DFT results

HSE06 ΔSCF on r2SCAN+rVV10 geometries gives a surface Zr atom (bonded to 6 O and H; 0.9 Å below the adsorbate-free surface's top heavy atom) beside intact adsorbed SiH2(NEt2)2 on bare, unpassivated (-111) surface of the monoclinic polymorph of ZrO₂ (coverage 0.75 per nm²) (remark: its lab check passed, but had no case like this; its calibration, in a metal, may not carry over; less sure for a transition metal in a compound) a Zr 3d5/2 core ionization energy (relative to the vacuum level of the surface with no adsorbate, calibrated using one experimental peak) of 186.44 eV.
HSE06 ΔSCF on r2SCAN+rVV10 geometries gives a Zr atom (in a molecule with no bond to the surface; bonded to 4 N) of intact adsorbed Zr(NMe2)4 on (101)-oriented α-cristobalite SiO₂ with surface concentrations of 2.4 × 10¹⁴ OSi(CH3)3/cm² and 2.4 × 10¹⁴ OH/cm² (coverage 0.61 per nm²) (remark: its lab check passed, but had no case like this; one of several forms of this termination; its calibration, in a metal, may not carry over; less sure for a transition metal in a compound) a Zr 3d5/2 core ionization energy (relative to the vacuum level of the surface with no adsorbate, calibrated using one experimental peak) of 184.58 eV.